a tetragonal RaMnSbF(100) slab (P4/nmm, No. 129) (t_film = 6.7 Å) was studied in PBEsol (remark: not the ground state), where its mean distance to the nearest neighbour equals 2.588 Å, its distance between the film's outermost nuclei equals 4.561 Å and its shortest distance between two atoms equals 2.557 Å.

Within r2SCAN, a tetragonal Mo-Al compound Mo5Al3(001) slab (I4/mcm, No. 140) (t_film = 6.6 Å) is found to have a mean distance to the nearest neighbour of 2.604 Å, a distance between the film's outermost nuclei of 4.947 Å and a shortest distance between two atoms of 2.456 Å.

a monoclinic silver oxide Ag3O4(010) slab (P21/c, No. 14) (t_film = 9.2 Å) was studied in r2SCAN, where its mean distance to the nearest neighbour equals 2.011 Å, its distance between the film's outermost nuclei equals 7.876 Å and its shortest distance between two atoms equals 1.983 Å.

an orthorhombic potassium silver vanadium sulfide K2AgVS4(010) slab (Fddd, No. 70) (t_film = 9.6 Å) was studied in HSE06, where its mean distance to the nearest neighbour equals 2.430 Å, its distance between the film's outermost nuclei equals 8.938 Å and its shortest distance between two atoms equals 2.133 Å.

A (101)-oriented slab of Ti-Ir-Pt compound Ti3Ir2Pt (~11 Å thick ({301} of the parent tetragonal lattice), outermost Ir replaced by Ni) was studied in PBEsol, where its mean distance to the nearest neighbour equals 2.574 Å, its height between the outermost atoms equals 9.750 Å and its distance from a replaced site to the nearest atom of the rest of the film equals 2.442 Å.

Within PBEsol, the (10-10) surface of MgLaIr2Ge2 (P-3m1) (3.7 Å film) is found to have a mean distance to the nearest neighbour of 2.543 Å, a distance between the film's outermost nuclei of 3.788 Å and a shortest distance between two atoms of 2.432 Å.

Within PBEsol, a trigonal Ta-Mo-Fe compound TaMoFe4(10-10) slab (P-3m1, No. 164) (t_film = 12.1 Å) (remark: doubtful) is found to have a mean distance to the nearest neighbour of 2.412 Å, a distance between the film's outermost nuclei of 10.97 Å and a shortest distance between two atoms of 2.228 Å.

The (10-11) surface of V3Ru2Ga2 (R-3m) (10.7 Å film) was studied in r2SCAN, where its mean distance to the nearest neighbour equals 2.484 Å, its distance between the film's outermost nuclei equals 10.09 Å and its shortest distance between two atoms equals 2.423 Å.